Simulation summary

solid Al(iPr-guan)2H, molecular solid crystallizing in P21/c, primitive cell containing 4 formula units; r²SCAN+rVV10//rev-vdW-DF2 (remark: the same calculation in rev-vdW-DF2 missed its lab check on differences between like compounds); magnitude of the static lattice energy (vibrations neglected) 141.7 kJ mol⁻¹; subl. enthalpy (298 K, ΔE_static − 2RT approximation) 136.8 kJ mol⁻¹